Computed values

Crystal & Symmetry & System & Functional & Remark & Surface energy [J/m²] \\
\hline
rhombohedral PTaC₂ & R3m & (11-20) surface, 15.2 Å film & PBEsol & doubtful: the cells may differ in a second way, such as a distortion that only some of them made, so their differences needn't come from the stated change & 0.93 \\
gamma′-Cu₃Al & - & (001) surface, 9.0 Å film & EAM (force field) & - & 1.35 \\
trigonal CoPdNi & P3m1 & (11-20) surface, 5.2 Å film & RPBE & doubtful: it includes the strain energy of another functional's geometry & 1.73 \\
orthorhombic NiB & Cmcm & (001) surface, 7.4 Å film & LDA & doubtful: it includes the strain energy of another functional's geometry & 3.02 \\
tetragonal AgAu & P4/mmm & (101) surface, 14.1 Å film & PET-OMAD-S (machine-learned potential) & - & 0.99 \\
monoclinic ordered RuGe₀.₅Si₀.₅ & P2₁ & (100) surface, 14.3 Å film & PBE & doubtful: it includes the strain energy of another functional's geometry & 1.72 \\
matlockite-type BaFI & - & (100) surface, 13.8 Å film & PBE & - & 0.36 \\
tetragonal PdF₄ & I4₁md & (100) surface, 9.9 Å film & PBE & - & 0.61 \\